product complex of the gas-phase oxygen transfer Rh(MeCp) + N2O → RhO(MeCp) + N2, S = 1; ωB97X-D3(BJ); distance between the N and O atoms whose bond is broken in the reaction 3.65 angstrom; Mayer bond order for the nitrogen–oxygen bond that undergoes cleavage in the reaction 0.00; Rh-O bond distance (bond that forms during the reaction) 1.79 angstrom; MBO of the Rh–O bond that forms in the reaction 1.30
the transition state of the gas-phase oxygen transfer PtCl2(CO)2 + N2O → PtOCl2(CO)2 + N2, triplet path; ωB97X-D3(BJ); breaking nitrogen–oxygen bond distance 1.32 angstrom; MBO(N–O) for the breaking bond 1.09; length of the forming Pt–O bond 2.09 angstrom; forming-bond Pt-O Mayer BO 0.46